{"formula": "4H-silicon carbide", "sg": "P6₃mc", "case": "complex of P at the C position and Cl at the C position (P_{C}–Cl_{C}), 4H polytype, charge 0, Cs symmetry, local vibrational mode: the highest of 3, mainly a stretch of Si-P, in a phonon gap", "xc": "r2SCAN", "fraction of the mode's kinetic energy localized on the defect's P atom": 0.23, "normalised kinetic energy distribution (KED) weight of the C atom contributing more to the mode out of 2 nearby": 0.20, "squared amplitude of the normalized mass-weighted eigenvector on a Si atom 2.09 Å from the defect P": 0.18, "fractional contribution of a nearby carbon atom to the kinetic energy of the mode (lesser of 2 such contributions)": 0.11, "squared amplitude of the normalized mass-weighted eigenvector on a Si atom 2.15 Å from the defect P": 0.02, "squared amplitude of the normalized mass-weighted eigenvector on a Si atom 2.12 Å from the defect P": 0.02}